DFT results

NiPt5Se12 (No. 12) by r2SCAN+rVV10 → elastic constant (C46) -6.0 GPa
Rb3HIBr (No. 12) by r2SCAN + spin-orbit coupling → valence spin splitting 0.00 meV, valence spin splitting coefficient α 0.00 eV Å, conduction spin splitting 0.00 meV, conduction spin splitting coefficient α 0.00 eV Å
RbNaFe2Cl8 (C2/m) by r2SCAN+U+rVV10 → distance to the next valence band of its spin 0.00 eV
C23H27BrO4 (No. 1) by r2SCAN+rVV10 → mean Bader charge (C) 0.17 e, mean Bader charge (H) 0.03 e, mean Bader charge (O) -1.19 e, mean Bader charge (Br) -0.08 e
Cs3CoCl5 (No. 140) by r2SCAN+U+rVV10 → mean Bader charge (Cs) 0.87 e, mean Bader charge (Co) 1.20 e, mean Bader charge (Cl) -0.76 e
La3Pd4Ga2 (No. 12) by r2SCAN meta-GGA → colour CIELAB (L*) 74, colour CIELAB (a*) 5, colour CIELAB (b*) 4, colour CIELAB (C*) 6
C5H2BrI2N (Pnma) by r2SCAN+rVV10 → mean Bader charge (C) 0.14 e, mean Bader charge (H) 0.09 e, mean Bader charge (N) -1.30 e, mean Bader charge (I) 0.21 e, mean Bader charge (Br) -0.02 e
RbPaTe2Cl (No. 11) by r2SCAN+rVV10 → energy above hull 23 meV/atom, cohesive energy 4.32 eV/atom, density 5.20 g/cm³, formation energy with spin-orbit coupling -1.513 eV/atom
YAu2Zn (Pnma) by r2SCAN meta-GGA → states at the Fermi level per eV per atom of its element (Y 4d) 1.02, states at the Fermi level per eV per atom of its element (Au 5d) 0.072, states at the Fermi level per eV per atom of its element (Zn 3d) 0.008
Zr6AgIn5 (No. 65) by r2SCAN meta-GGA → colour CIELAB (L*) 73, colour CIELAB (a*) 1, colour CIELAB (b*) 0.00, colour CIELAB (C*) 1
FrCuMgSe2 (Cmme) by r2SCAN+rVV10 → field gradient Vzz (Fr) 6.22 ×10²¹ V/m², field gradient's asymmetry (Fr) 0.77, field gradient Vzz (Cu) -9.57 ×10²¹ V/m², field gradient's asymmetry (Cu) 0.37, quadrupole coupling size (Cu) 50.9 MHz, highest NQR line (Cu) 26.0 MHz
WCrB (No. 51) by r2SCAN meta-GGA → volume 10.7 Å³ per atom
La2Y3Rh2 (C2/m) by r2SCAN meta-GGA → field gradient Vzz (La) -5.03 ×10²¹ V/m², field gradient's asymmetry (La) 0.08, quadrupole coupling size (La) 25.1 MHz, highest NQR line (La) 5.36 MHz, field gradient Vzz (Rh) -11.1 ×10²¹ V/m², field gradient's asymmetry (Rh) 0.51
antiperovskite Rb3OBr by r2SCAN + spin-orbit coupling → valence split off energy 0.003 eV, valence spin splitting 0.00 meV, valence spin splitting coefficient α 0.00 eV Å, conduction spin splitting 0.00 meV, conduction spin splitting coefficient α 0.00 eV Å
KAgAl2Cl8 (R-3) by r2SCAN+rVV10 → volume 25.4 Å³ per atom
CdThV2O8 (No. 119) by r2SCAN meta-GGA → mean Bader charge (Cd) 1.47 e, mean Bader charge (Th) 2.88 e, mean Bader charge (V) 2.27 e, mean Bader charge (O) -1.11 e